First-principles data

Calculations on the initial uptake of MoCl5 after the inhibitor pentanenitrile (100 Pa; a full layer wherever it stays) on pair of bare W(110) and, as its reference, amorphous SiO₂ with 4.1 OH/nm² (partial pressure of the precursor: 10 Pa) with transition-state theory on r²SCAN+rVV10 (no better than guessing on published processes) (remark: this method missed its lab check on sticking probabilities; first steps on ideal surfaces, not a film's selectivity; one patch of a glass that a learned potential made; the slab has a lower form; this approach missed its lab check on selectivity; uptake on SiO2 may be too low; uptake on W(110) is rough) yield a log10 of the uptake rate on W(110) over that on SiO2 (250 °C) of 1.0.